When orthorhombic PTiW [Pmmn, orthorhombic] is calculated with MACE-MPA-0 (machine-learned potential), the wavenumber of the lowest-lying optical phonon at the Brillouin zone centre (negative if imaginary) is 74.37 cm⁻¹. We ran r2SCAN meta-GGA on tetragonal LaPb$_3$Pt [I4mm, tetragonal] and found that its wavenumber of the lowest-lying optical phonon at the Brillouin zone centre (negative if imaginary) is 31.95 cm⁻¹.